crystal  system  functional  remark  ΔEB(Hf 4f) relative to HfF₄ vapor (solid referred to the Fermi level, vapor to the vacuum level) [eV]
monoclinic-phase HfO₂(010) capacitor with W(110) electrodes and 5.6 excess O atoms per nm²  Hf atom (bonded to 6 O at 2.01 to 2.74 Å and 1 W at 3.22 Å; 2.0 Å from the defect's centre; 2.6 Å into the monoclinic HfO2(010) from the electrode's outer plane) at an O vacancy (1.9 Å into the monoclinic HfO2(010) from the electrode's outer plane) in a stack  PBEsol ΔSCF on r2SCAN geometries  atoms' shifts narrowly missed their lab check; one small model of the interface; a final state screened by an electron from the metal, up to 1 eV under the poorly screened one; the oxide's binding energies are probably too high  -9.14
monoclinic HfO2(001) between Ti3AlC(001) electrodes  Hf atom (bonded to 4 O at 1.96 to 2.34 Å, 1 Al at 3.05 Å and 1 La at 3.33 Å; bonded to the added La; 2.8 Å into the monoclinic HfO2(001) from the electrode's outer plane) at La on Ti's site (0.5 Å outside the electrode's outer plane) in a stack  LAK ΔSCF on r2SCAN geometries  atoms' shifts narrowly missed their lab check; one small model of the interface; atoms move off their sites; the stack's own moments are left out; a final state screened by an electron from the metal, up to 1 eV under the poorly screened one; the oxide's binding energies are probably too high  -9.03